Simulation summary

monoclinic ZrO2 in P21/c, C on O's site next to Hf on Zr's site, charge -1, spin 1/2, on the O site with 4 Zr at a mean 2.21 Å, about C1 symmetry, nucleus: O with 4 Zr at 2.14 to 2.28 Å, 2.69 Å from the atom with the most spin | DD-PBE0 on HSE06 geometries (remark: this charge is never the stable one) | ¹⁷O Fermi contact term -5.52 MHz | uniaxial hyperfine constant b of the oxygen-17 nucleus (A∥ = a + 2b) -4.27 MHz | oxygen-17 quadrupole coupling constant (QCC) -0.79 MHz | spin-up minus spin-down electron count in the atom's Voronoi cell 0.024 electrons
monoclinic hafnium oxide, substitutional technetium on the hafnium site, charge -1, spin 1, about C1 symmetry, nucleus: O with 1 Tc at 2.00 Å and 2 Hf at 2.04 to 2.07 Å, 2.0 Å from the atom with the most spin | r2SCAN on HSE06 geometries (remark: in a test radical the isotropic part was over 25% off the all-electron value) | ¹⁷O Fermi contact term -4.67 MHz | uniaxial hyperfine constant b of the oxygen-17 nucleus (A∥ = a + 2b) -3.23 MHz
ordered Hf0.5Zr0.5O2 in Pc, #7, W-Ga pair (W(Hf)–Ga(Hf)), polar orthorhombic phase, Hf and Zr in alternate (001) planes, charge -2, spin 3/2, about C1 symmetry, nucleus: O with 2 Zr at 2.11 to 2.23 Å, 1 W at 2.19 Å and 1 Hf at 2.26 Å, 2.19 Å from the atom with the most spin | DFT-HSE06 | ¹⁷O Fermi contact term -3.67 MHz | uniaxial hyperfine constant b of the oxygen-17 nucleus (A∥ = a + 2b) 1.61 MHz | oxygen-17 quadrupole coupling constant (QCC) -1.85 MHz | EFG asymmetry parameter η 0.65 | spin-up minus spin-down electron count in the atom's Voronoi cell 0.080 electrons | s-projected spin magnetization within the atom's PAW sphere 0.001 electrons